Simulation summary

CsLaTe2 (R-3m) by r²SCAN+rVV10 → dn_avg/dP 29.77 10⁻³ per GPa, maximum stress-optic coefficient 19.7 per TPa, maximum M2 (longitudinal acoustic mode) 35.7 10⁻¹⁵ s³/kg, max. Brillouin FOM (n⁷p²/ρv) 746.6 10⁻⁹ m² s/kg
RhAsS (Pca2₁, orthorhombic) by r²SCAN+rVV10 → atomic volume 16.2 A^3/atom